Computed values

Compound  Symmetry  System  measured  Theory  Remark  Result
Cd$_7$S$_5$Se$_2$  I-4m2  neutral Se self-interstitial, 28 atoms per supercell  -  HSE06  -  computed largest gap near E$_F$ 1.572 eV; computed electronic gap between occupied and empty levels 1.572 eV
BeSe  P4/nmm  neutral H at an interstitial site, 64 atoms per supercell  undoped BeSe (adamantine, F-43m): band gap = 4.3 eV (300 K)  PBEsol+D3(BJ)  -  computed largest gap near E$_F$ 1.348 eV; computed electronic gap between occupied and empty levels 1.348 eV
alpha-Ga2O3  R-3c  Au substituting for Ga, 1 in 16  -  PBEsol  -  computed electronic gap between occupied and empty levels 0.620 eV
Ca$_4$Pd$_2$N  I4/mmm  neutral O at an interstitial site, 35-atom host supercell, chemical potentials taken from the elemental phases  -  LDA  doubtful: it includes the strain energy of another functional's geometry  ΔE$_f$ -4.51 eV
PdCuAl$_2$  P4/mmm  -  -  TM  -  density of electronic states g(E) within roughly 0.4 eV on either side of the Fermi level 0.207 states/eV per atom
Pd$_5$NiGeSi$_2$  Amm2  -  -  r²SCAN+rVV10  -  formation energy -0.59 eV/atom
La$_6$C$_2$N  C2/m  (0 1 0)-oriented surface, film 3.6 angstroms in thickness  -  HSE06  -  density of electronic states g(E) within roughly 0.2 eV on either side of the Fermi level 0.869 states/eV per atom
CaLaAuZn  F-43m  -  -  PBEsol  -  lowest q = 0 optical phonon frequency ν$_{opt}$ (minus sign if imaginary) 62.27 1/cm